Crystal  Space group  Theory  Result
In4BiTe2  #12  r²SCAN+rVV10  average net Bader charge per In atom 0.45 e; average net Bader charge per Bi atom -0.43 e; average net Bader charge per Te atom -0.68 e
Sm3Co2Ge4  C2/m  r2SCAN  average net Bader charge per Sm atom 1.45 e; average net Bader charge per Co atom -0.31 e; average net Bader charge per Ge atom -0.93 e
Ba3PdAu3  #44  r2SCAN  average net Bader charge per Ba atom 1.26 e; average net Bader charge per Pd atom -0.75 e; average net Bader charge per Au atom -1.01 e
alpha-uranium sesquinitride  -  r2SCAN  average net Bader charge per U atom 2.32 e; average net Bader charge per N atom -1.55 e
Ca20Ge9Si3O44  P1  r2SCAN  average net Bader charge per Ca atom 1.62 e; average net Bader charge per Ge atom 2.39 e; average net Bader charge per Si atom 3.30 e; average net Bader charge per O atom -1.45 e
ZrCu4Si2  #136  r2SCAN  average net Bader charge per Zr atom 1.60 e; average net Bader charge per Cu atom -0.19 e; average net Bader charge per Si atom -0.42 e
K3PrEr2Se6  #12  r²SCAN+rVV10  average net Bader charge per K atom 0.80 e; average net Bader charge per Pr atom 1.90 e; average net Bader charge per Er atom 1.91 e; average net Bader charge per Se atom -1.35 e
SrCoN3  #12  r2SCAN  average net Bader charge per Sr atom 1.56 e; average net Bader charge per Co atom 0.74 e; average net Bader charge per N atom -0.77 e